Computed values

[HISS] zinc-blende GaAs (space group F-43m), Ga on As's site, net spin 1 μB at charge -1 and 0 μB at charge -2 (remark: this method missed its lab check): (−2/−1) double acceptor level above the valence band = 0.89 eV, (−2/−1) double acceptor level below the conduction band = 0.82 eV
[dielectric-dependent range-separated hybrid r2SCAN] Co_Pd in free-standing monolayer penta-PdS2 (remark: a charge is only barely stable; such values missed their lab check): (0/+1) donor level above the valence band = 0.07 eV, donor ionization energy (0/+1) = 2.69 eV, vacuum-referenced (+1/0) charge transition level = -6.46 eV, acceptor ionization energy (−1/0) = 2.65 eV, (−1/0) acceptor level below the conduction band = 0.10 eV, vacuum-referenced (0/-1) charge transition level = -3.88 eV
[r²SCAN] cubic Sc2O3 (space group Ia-3), F on O's site next to N on O's site, in its lowest form at each charge (remark: its two charges lie on unlike sites or axes; not checked against measurements): (0/+1) donor level above the valence band = 1.23 eV, linear pressure coefficient of ε(+1/0) − E_VBM = -1 meV/GPa, linear pressure coefficient of E_CBM − ε(+1/0) = 9 meV/GPa
[HSE06] monoclinic As2Se3 (space group P21/c, #14), Ca incorporated on the As sublattice (CaAs), site 4e (3 × Se, mean bond length 2.42 Å) (remark: a charge may not be stable; not checked against measurements): (+1/+3) transition level above the valence band = 0.11 eV, (+1/+3) transition level below the conduction band = 1.93 eV
[DD-r2SCAN] cassiterite (SnO2), In incorporated on the Sn sublattice neighboring F incorporated on the O sublattice (InSn–FO), most favourable atomic arrangement for each defect charge (remark: not checked against measurements): (0/+1) donor level above the valence band = 0.87 eV, linear pressure coefficient of ε(+1/0) − E_VBM = -7 meV/GPa, linear pressure coefficient of E_CBM − ε(+1/0) = 61 meV/GPa
[HSE06] ordered In0.25Al0.75As (space group P-43m, #215), Nb incorporated on the Al sublattice (NbAl), ordered phase of the alloy (remark: less sure for a partly filled d or f shell; a charge may not be stable): (+1/+2) double donor level above the valence band = 0.05 eV, (+1/+2) double donor level below the conduction band = 2.10 eV
[HSE06] α-AlF3 (space group R-3c), Bi on Al's site (remark: spin-orbit coupling matters here, and is left out; a charge may not be stable; the host's gap may be too narrow): acceptor ionization energy (−1/0) = 9.18 eV, (−1/0) acceptor level below the conduction band = 1.36 eV, (−2/−1) double acceptor level above the valence band = 9.30 eV, (−2/−1) double acceptor level below the conduction band = 1.25 eV
[DD-RSH-CAM] normal spinel Al2MgO4, Li incorporated on the Mg sublattice (LiMg) (remark: the carriers may be the host's own; a charge may not be stable; the host's gap may be too wide; this method missed its lab check): (0/+1) donor level above the valence band = 1.91 eV
[DD-RSH-CAM] Pb2ZrTiO6 (space group R3m), Pd on Pb's site, on the 3a site with 9 O neighbours at a mean 2.77 Å (remark: a lower state may be missing; less sure for a partly filled d or f shell; a charge may not be stable): (+1/+2) double donor level above the valence band = 0.78 eV, (+1/+2) double donor level below the conduction band = 3.64 eV, (0/+1) donor level above the valence band = 0.85 eV, donor ionization energy (0/+1) = 3.57 eV
[DD-r2SCAN] MgO (space group Fm-3m), Rh on Mg's site, in its lowest form at each charge (remark: not checked against measurements): (0/+1) donor level above the valence band = 4.68 eV, linear pressure coefficient of ε(+1/0) − E_VBM = 20 meV/GPa, linear pressure coefficient of E_CBM − ε(+1/0) = 45 meV/GPa
[DD-RSH-CAM] yttrium aluminum garnet (Al5Y3O12), vanadium incorporated on the Y sublattice (remark: less sure for a partly filled d or f shell; the host's gap may be too wide; this method missed its lab check): (+1/+2) double donor level above the valence band = 1.17 eV, (+1/+2) double donor level below the conduction band = 6.91 eV, (0/+1) donor level above the valence band = 2.24 eV, donor ionization energy (0/+1) = 5.84 eV, acceptor ionization energy (−1/0) = 5.35 eV, (−1/0) acceptor level below the conduction band = 2.72 eV
[HSE06] rhombohedral BaTiO3 (space group R3m), Rh on Ti's site (remark: a charge may not be stable; less sure for a partly filled d or f shell; the host's gap is unsure): (+1/+2) double donor level above the valence band = 0.63 eV, (+1/+2) double donor level below the conduction band = 3.53 eV
[dielectric-dependent range-separated hybrid r2SCAN] an adatom of Cl on free-standing monolayer BiOCl (remark: the defect holds the carrier little better than the perfect sheet does; a charge is only barely stable; such values missed their lab check): (−2/−1) double acceptor level above the valence band = 4.85 eV, (−2/−1) double acceptor level below the conduction band = 0.08 eV, vacuum-referenced (-1/-2) charge transition level = -3.95 eV
[HSE06] Zn2SnO4 (space group P4122), Ba on Sn's site (remark: the carriers may be the host's own; a charge may not be stable; the host's gap may be too narrow): (+1/+3) transition level above the valence band = 0.67 eV, (+1/+3) transition level below the conduction band = 2.64 eV
[DD-RSH-CAM] Al7BN8 (space group Cm), Na on Al's site, an ordered alloy, on the 4b site with 4 N neighbours at a mean 1.90 Å (remark: a lower state may be missing): (−2/−1) double acceptor level above the valence band = 2.48 eV, (−2/−1) double acceptor level below the conduction band = 3.41 eV
[r2SCAN+rVV10 + SOC] an adatom of Si on free-standing monolayer InSe (remark: such values missed their lab check): (+1/+2) double donor level above the valence band = 0.21 eV, (+1/+2) double donor level below the conduction band = 1.84 eV, vacuum-referenced (+2/+1) charge transition level = -6.03 eV
[DD-RSH-CAM] ordered In0.5Al0.5P (space group P-4m2, #115), Sr incorporated on the Al sublattice (SrAl) (remark: this method missed its lab check): acceptor ionization energy (−1/0) = 0.46 eV, (−1/0) acceptor level below the conduction band = 1.92 eV
[HSE06] α-Ga2O3 (space group R-3c, #167), Rh incorporated on the Ga sublattice (RhGa) (remark: less sure for a partly filled d or f shell; the host's gap may be too narrow): (+1/+2) double donor level above the valence band = 0.72 eV, (+1/+2) double donor level below the conduction band = 3.92 eV, (0/+1) donor level above the valence band = 1.62 eV, donor ionization energy (0/+1) = 3.01 eV
[r²SCAN] interstitial Co in amorphous Ta3N5, mean over the most stable site of each cell (remark: not checked against measurements; a learned potential made the glass): (+2/+3) triple donor level above the valence band = 0.59 eV, (+1/+2) double donor level above the valence band = 1.21 eV
[r2SCAN with HSE06 band edges] α-BeO, Fe interstitial defect (Fe_i) (remark: a lower state may be missing; less sure for a partly filled d or f shell; the host's gap may be too narrow): (0/+1) donor level above the valence band = 6.27 eV, donor ionization energy (0/+1) = 3.30 eV
[HSE06] Cu interstitial inside the layer of free-standing monolayer 1T-PtSe2 (remark: the same atoms are lower as another defect; such values missed their lab check): acceptor ionization energy (−1/0) = 1.08 eV, (−1/0) acceptor level below the conduction band = 0.89 eV, vacuum-referenced (0/-1) charge transition level = -5.05 eV
[HISS] zinc-blende ZnSe (space group F-43m), vacancy of Zn, net spin 1 μB at charge +1 and 0 μB at charge 0 (remark: the same atoms are lower as another defect; this method missed its lab check): (0/+1) donor level above the valence band = 0.24 eV, donor ionization energy (0/+1) = 2.62 eV
[HSE06] alpha-GeSe (space group Pnma, #62), Bi incorporated on the Se sublattice (BiSe) (remark: may be too deep; spin-orbit coupling matters here, and is left out; a charge may not be stable; not checked against measurements): (0/+1) donor level above the valence band = 0.23 eV, donor ionization energy (0/+1) = 1.13 eV, acceptor ionization energy (−1/0) = 0.42 eV, (−1/0) acceptor level below the conduction band = 0.95 eV
[DD-RSH-CAM] C40 MoSi2, P interstitial defect (P_i) (remark: an unsure finite-size correction; a lower state may be missing; a charge may not be stable; this method missed its lab check): (−1/+1) transition level above the valence band = 0.04 eV, (−1/+1) transition level below the conduction band = 0.32 eV